We ran PBEsol + Landauer transport on the Σ3 (111)[1-10] symmetric tilt grain boundary (coherent twin) in fcc Cu (remark: the same calculation in r2SCAN missed its lab check) and found that its resistance-area product is 0.0287 fΩ m², its average electron reflection coefficient is 3.10 % and its Landauer conductance per unit area is 1.080 ×10¹⁵ S/m².

We ran LAK + Landauer transport on the Σ65 (970)[001] symmetric tilt grain boundary in bcc W (remark: the same calculation in r2SCAN missed its lab check) and found that its resistance-area product is 1.28 fΩ m², its average electron reflection coefficient is 47.7 % and its Landauer conductance per unit area is 0.3727 ×10¹⁵ S/m².